## Re5Si [Cmmm]
MS-B86bl results
formation energy: 0.2 eV/atom

## Al5Ir4 [P-1]
HSE06 results
formation energy: -0.8 eV/atom